Calculated properties

TM gives Al4Ga2ZnLa [#123] (remark: doubtful) a mean density of states in a window of roughly ±0.2 eV centred on EF of 0.336 states/eV per atom. HSE06 predicts that VCrRbCl6 [#162] has a total magnetic moment per atom of 0.67 μB per atom. r²SCAN+rVV10 predicts that Ti2Re2S7Te [Pm] has a mean density of states in a window of roughly ±0.4 eV centred on EF of 0.285 states/eV per atom. PBEsol+DMFT predicts that NiLaO6Cl [#149] (remark: not the ground state) has a maximum PM-phase persistent d-shell moment of 1.843 μB and a max. d-shell μ_inst of 1.895 μB. PBEsol predicts that Al4GaInSc6N12 [#8] has a volume per atom of 12.8 Å³/atom. CHGNet 0.3.0 (machine-learned potential) gives Tl3ZnAsSe4 [#1] (-1% (001) biaxial strain) (remark: doubtful: it relaxed to a cell whose proportions differ from the given one's by over 8%) a volume per atom of 29.5 Å³/atom. HSE06 gives Ga2CuLiTe4 [#121] a calculated energy gap of 1.01 eV. PBEsol gives AlCu6Ni [#123] a formation energy from the elements of -0.10 eV/atom.